Computed values

[LDA] monoclinic Au5Ni4 [C2/m, #12], FM spin arrangement (remark: doubtful): net spin moment = 0.1 Bohr magnetons per atom